We ran r²SCAN on Mn$_3$Se$_4$ (No. 227) (remark: not the ground state) and found that its ΔH$_f$ is -0.8 eV atom⁻¹.
When CsYCdCl$_6$ (No. 149) is calculated with PET-OMAD-S (machine-learned potential), the ΔH$_f$ is -1.9 eV atom⁻¹.
We ran LDA on Li$_3$ClI$_2$ (No. 44) (remark: doubtful: it includes the strain energy of another functional's geometry) and found that its ΔH$_f$ is -1.6 eV atom⁻¹.
We ran GGA-PBEsol on double perovskite Ba$_2$LuRuO$_6$ (started as R-3) (remark: not the ground state) and found that its ΔH$_f$ is -2.6 eV atom⁻¹.
We ran MS0 on AsS$_2$ (No. 12) (remark: doubtful: it includes the strain energy of another functional's geometry) and found that its ΔH$_f$ is 0.0 eV atom⁻¹.
When TaWSi$_2$ (No. 166) is calculated with GGA-PBEsol, the ΔH$_f$ is 0.2 eV atom⁻¹.
We ran GGA-PBEsol on Mn$_4$Cu$_3$Al (No. 71) and found that its ΔH$_f$ is 0.0 eV atom⁻¹.
When Ag$_2$CuAu$_9$ (No. 12) is calculated with WC (remark: doubtful: it includes the strain energy of another functional's geometry), the ΔH$_f$ is 0.0 eV atom⁻¹.
We ran GGA-PBEsol on CdSb$_2$ (No. 98) and found that its ΔH$_f$ is 0.0 eV atom⁻¹.
We ran PBEsol+D3 on BaCa$_3$O$_4$ (No. 65) (remark: doubtful: it includes the strain energy of another functional's geometry) and found that its ΔH$_f$ is -2.9 eV atom⁻¹.
We ran GGA-PBEsol on Y4LuP5 (I4/m) and found that its ΔH$_f$ is -1.7 eV atom⁻¹.
When SrO$_4$ (No. 10) is calculated with r2SCAN+D3(BJ) (remark: doubtful: it includes the strain energy of another functional's geometry), the ΔH$_f$ is -1.0 eV atom⁻¹.
When Rb$_2$AgAuCl$_5$F (No. 42) is calculated with BEEF-vdW (remark: doubtful: it includes the strain energy of another functional's geometry), the ΔH$_f$ is -1.3 eV atom⁻¹.
When CuRhNi$_2$Al$_2$ (No. 38) is calculated with GGA-PBEsol, the ΔH$_f$ is -0.4 eV atom⁻¹.
We ran PET-MAD-S 1.6 (machine-learned potential) on Ta$_7$VC$_4$ (No. 6) and found that its ΔH$_f$ is -0.7 eV atom⁻¹.
We ran rVV10 on Ti2SSeTe2 (R3m) and found that its ΔH$_f$ is -0.9 eV atom⁻¹.
When SrTa2P2O11 (Cm) is calculated with r²SCAN, the ΔH$_f$ is -3.0 eV atom⁻¹.
When WMoRuNi (No. 25) is calculated with HSE (remark: doubtful: it includes the strain energy of another functional's geometry), the ΔH$_f$ is 0.1 eV atom⁻¹.
We ran vdW-DF3-opt2 on SrCl$_2$ (No. 194) and found that its ΔH$_f$ is -2.6 eV atom⁻¹. As measured, SrCl2 (alpha, Fm-3m) has a formation enthalpy of -828.85 kJ/mol, or -2.8635 eV/atom (single crystal, 298.15 K, solution calorimetry).
When SrNiS$_3$ (No. 194) is calculated with LDA (remark: doubtful: it includes the strain energy of another functional's geometry), the ΔH$_f$ is -1.0 eV atom⁻¹.
When C$_6$H$_3$I$_2$NO$_3$ (No. 2) is calculated with HSE06+D3(BJ) (remark: doubtful: it includes the strain energy of another functional's geometry), the ΔH$_f$ is -0.2 eV atom⁻¹.
We ran mBEEF on Ti$_2$FeIr (No. 123) and found that its ΔH$_f$ is -0.7 eV atom⁻¹.
We ran GGA-PBEsol on Ni3N2 (R-3c) and found that its ΔH$_f$ is 0.4 eV atom⁻¹.
When NbCu$_3$ (No. 225) is calculated with WC (remark: doubtful: it includes the strain energy of another functional's geometry), the ΔH$_f$ is 0.1 eV atom⁻¹.